Computed values

Q: What does hybrid DFT (HSE06) give for WMoRuPt (space group Ama2)?
A: The computed bandgap energy is 0.00 eV.

Task: estimate the PBEsol+DMFT result for Ba2V3O9 (space group P21) (+0.5% biaxial strain in the (001) plane).
Answer: maximum long-time d-shell magnetic moment in the paramagnetic phase 0.993 μB and max. d-shell μ_inst 1.578 μB

Task: estimate the DFT (r2SCAN) result for LaTiPt2Ga (space group I-4m2).
Answer: computed bandgap energy 0.00 eV

Q: What does HSE06+D3(BJ) give for ordered TiS0.5Se1.5 (space group Pm) (+1.5% uniaxial strain parallel to [100])?
A: The electronic density of states near the Fermi level (within about 0.2 eV) is 0.108 states/eV per atom, the ΔE vs. the undeformed cell is 0.816 meV/atom and the longitudinal stress in uniaxial tension (+) or compression (−) is 0.792 GPa.